First-principles data

## O_i in low-density a-InGaZnO4 (ρ = 5.53 g/cm³), peroxo site, q = 0 geometry: d(O–Ga) = 1.87 Å, d(O–Zn) = 1.95 Å, d(O′–Zn) = 1.96 and 2.19 Å
DD-PBE0 results
remark: a learned potential made the glass; not checked against measurements, and a related check on crystals missed; a single hole may be bound too weakly; one site in one model
(-1/-2) CTL below the CBM: 1.34 eV
(-1/-2) CTL above the VBM: 2.38 eV

## self-trapped holes (a peroxide at charge +2) in amorphous Ga2O3, on atoms within a few Å of an O site at the top of the valence band, originally bonded to Ga at 1.81 Å, Ga at 1.90 Å, Ga at 1.94 Å
DD-PBE0 results
remark: a learned potential made the glass; not checked against measurements, and a related check on crystals missed; a single hole may be bound too weakly; one site in one model; includes a lasting rearrangement of the glass
(+2/+1) CTL below the CBM: 3.12 eV
donor ionization energy (+1/0): 3.34 eV
(+2/+1) CTL above the VBM: 1.84 eV
(+1/0) CTL above the VBM: 1.62 eV

## an O vacancy in amorphous In-Ga-Zn oxide (In:Ga:Zn = 2:1:3), 162-atom sample no. 7
HISS results
remark: a learned potential made the glass; not checked against measurements
energy separation EC − ET for the +2/0 transition between the lowest-energy sites of the two charge states: 0.03 eV

## N_O in amorphous In-Zn oxide (In:Zn = 1:1), at the oxygen position bound to zinc at 1.97, 1.98 and 2.02 Å and to indium at 2.21 Å before defect formation
HISS results
remark: a learned potential made the glass; not checked against measurements, and a related check on crystals missed; a single hole may be bound too weakly; one site in one model
donor ionization energy (+1/0): 0.80 eV
(0/-1) CTL below the CBM: 1.07 eV
(+1/0) CTL above the VBM: 1.96 eV
acceptor ionization energy (0/-1): 1.69 eV

## O at an interstitial site in amorphous In-Ga-Zn oxide (In:Ga:Zn = 5:1:6 at. ratio), at a site where it rests at charge 0 as a peroxide ion, with O bonded to In at 2.20 Å, In at 2.28 Å, In at 2.55 Å, and O bonded to In at 2.23 Å, In at 2.28 Å, Zn at 2.40 Å
DFT-r2SCAN results
remark: a learned potential made the glass; not checked against measurements, and a related check on crystals missed; the RPA puts such levels lower in energy; one site in one model; includes a lasting rearrangement of the glass
(0/-2) CTL below the CBM: 0.50 eV

## (O2)_i in a-InGaO (In:Ga = 1:1), site next to a void, relaxing at q = 0 to triplet O2 with one O–In bond of 2.44 Å and no metal bond on the other O
HISS results
remark: a learned potential made the glass; not checked against measurements, and a related check on crystals missed; one site in one model
(0/-2) CTL below the CBM: 1.24 eV
(0/-1) CTL below the CBM: 1.69 eV
(-1/-2) CTL below the CBM: 0.78 eV

## O_i in a-Ga-Zn-O (Ga:Zn = 1:1), peroxo site (q = 0 geometry), O(1)–Zn 1.96/1.98 Å, O(2)–Ga 1.91 Å, O(2)–Zn 2.17 Å
DFT-HSE06 results
remark: a learned potential made the glass; not checked against measurements, and a related check on crystals missed; the RPA puts such levels lower in energy; one site in one model
(0/-2) CTL below the CBM: 1.31 eV

## N_O in amorphous In-Zn oxide (In:Zn = 1:2), at the oxygen site bound to zinc at 1.95 and 2.03 Å and to indium at 2.12 and 2.51 Å prior to defect formation
HSE06 (relaxed in HSE06) results
remark: a learned potential made the glass; not checked against measurements, and a related check on crystals missed; the RPA puts such levels lower in energy; one site in one model; includes a lasting rearrangement of the glass
(+1/-1) CTL below the CBM: 0.51 eV

## self-trapped holes (a peroxide at charge +2) in amorphous In-Ga-Zn oxide (In:Ga:Zn = 1:2:1), on atoms within a few Å of an O site at the top of the valence band, originally bonded to Ga at 1.78 Å, Zn at 1.96 Å, In at 2.02 Å
DFT-r2SCAN results
remark: a learned potential made the glass; not checked against measurements, and a related check on crystals missed; a single hole may be bound too weakly; one site in one model; includes a lasting rearrangement of the glass
(+2/+1) CTL below the CBM: 1.22 eV
(+2/+1) CTL above the VBM: 0.41 eV

## H at an interstitial site in amorphous In-Ga-Zn oxide (In:Ga:Zn = 1:1:2 at. ratio), avg. over sites
DFT-r2SCAN results
remark: a learned potential made the glass; not checked against measurements; the RPA puts such levels lower in energy
Ec − E(+1/-1) (q = -1: hydride only): -1.03 eV

## O_i in a-Ga-Zn-O (Ga:Zn = 5:1), peroxide-type site, coordination in charge state 0: O_a (Ga 1.88 Å, Zn 2.33 Å), O_b (Ga 1.96 Å, Zn 2.05 Å)
HISS results
remark: a learned potential made the glass; not checked against measurements, and a related check on crystals missed; one site in one model
(0/-2) CTL below the CBM: 1.82 eV
(0/-2) CTL above the VBM: 2.51 eV

## N_O in amorphous In-Ga oxide (In:Ga = 1:5), in place of an O atom that had two Ga neighbors at 1.87 and 1.94 Å and one In neighbor at 2.16 Å
DFT-HSE06 results
remark: a learned potential made the glass; not checked against measurements, and a related check on crystals missed; a single hole may be bound too weakly; one site in one model
(0/-1) CTL below the CBM: 1.63 eV
acceptor ionization energy (0/-1): 1.50 eV